MACE-MPA-0 (machine-learned potential) run on tetragonal Hg3CdS2Te2 (No. 123), at 1.5 GPa finished: volume = 25 Å³ per atom
r²SCAN run on monoclinic HfZrTa2O8 (No. 6), -4.5% uniaxial strain along [100] finished: density of states within about 0.4 eV of the Fermi level = 0.386 states/eV per atom, energy relative to the unstrained cell = 16.82 meV/atom, uniaxial stress, positive in tension = -10.83 GPa